crystal	space group	case	method	remark	result
Cu2Nb	P6/mmm	(11-20) facet, thickness t = 6.4 Å	r²SCAN	-	E_vac − EF 4.79 eV
Au2Ba5O8	I4/mmm	neutral oxygen self-interstitial, 30-atom supercell, elemental reference states	MACE-MPA-0 (machine-learned potential)	-	ΔEf -0.01 eV
Ga2Au2HfLa	P-6m2	(11-20) facet, thickness t = 8.9 Å	PBEsol	-	near-Fermi-level density of states (DOS, window half-width ≈ 0.2 eV) 0.885 states/eV per atom
Au4GeSb3	Pm-3m	-	r²SCAN	-	near-Fermi-level density of states (DOS, window half-width ≈ 0.4 eV) 0.426 states/eV per atom
AgAt	F-43m	(110) facet, thickness t = 9.4 Å	r²SCAN	-	electron affinity χ 3.94 eV
Ta5Te2	-	niobium dopant on a tantalum site (next to 13 Ta and 1 Te) in a sheet, 1 in every 20 substituted	MS0	-	E_vac − EF 3.85 eV
rhombohedral CuScO2	-	(11-20) facet, thickness t = 4.8 Å	r²SCAN+D3(BJ)-ATM	-	ionisation energy 4.07 eV
SnCo2Zr2	-	slab model of the (100) surface, thickness ≈ 11 Å, indices referred to the ordered cell	PBEsol+DMFT	-	largest paramagnetic-state d-shell local moment at long times 0.268 Bohr magnetons; maximum short-time (τ = 0) d-shell moment 1.448 Bohr magnetons; quasiparticle mass enhancement factor m*/mb 1.260
In2CrAlO6	R3	-	PBEsol+DMFT	-	largest paramagnetic-state d-shell local moment at long times 2.927 Bohr magnetons; maximum short-time (τ = 0) d-shell moment 3.058 Bohr magnetons
TaMgN2	I4_1/amd	(101) facet, thickness t = 3.8 Å	MS-B86bl	doubtful: it includes the strain energy of another functional's geometry	E_surf 2.28 J/m^2
Cu3Ag	Imma	-	r²SCAN	-	formation energy per atom 0.09 eV per atom
Ta2NaKO6	Amm2	neutral sodium vacancy, 40-atom supercell, elemental reference states	HSE06	doubtful: it includes the strain energy of another functional's geometry	ΔEf 5.11 eV
Zr3Pt4Si4	Immm	neutral B interstitial, 33-atom cell	HSE06	-	near-Fermi-level density of states (DOS, window half-width ≈ 0.4 eV) 0.252 states/eV per atom
Fe6Mn2Co	R-3	-	MEAM (force field)	-	S-wave velocity of the polycrystalline material 3.128 km/s; θD from elastic constants 457.3 K
PdTi2Si2	C2/m	arsenic dopant on a silicon site (next to 3 Pd, 1 Si and 5 Ti), 1 in every 12 substituted	PBEsol	-	near-Fermi-level density of states (DOS, window half-width ≈ 0.4 eV) 0.610 states/eV per atom
InLa5Te4	I4/m	neutral lanthanum vacancy (next to 1 In and 5 Te), 30-atom supercell, elemental reference states	r²SCAN+D4	-	ΔEf 2.62 eV